DFT results

MoSSe, atomically thin sheet, +1.5% equibiaxial in-plane strain
functional: DFT (r2SCAN)
lowest optical phonon at the zone centre (negative if imaginary): 127.6 cm⁻¹

RhRu11 (space group Amm2, no. 38)
functional: PET-OMat-S (machine-learned potential)
lowest optical phonon at the zone centre (negative if imaginary): 120.9 cm⁻¹

AlIn2N4Y (space group P3m1, no. 156)
functional: SevenNet-0 (machine-learned potential)
lowest optical phonon at the zone centre (negative if imaginary): 56.58 cm⁻¹

CdHgTe3Zn (space group P3m1, no. 156)
functional: PET-MAD-S 1.6 (machine-learned potential)
lowest optical phonon at the zone centre (negative if imaginary): 23.09 cm⁻¹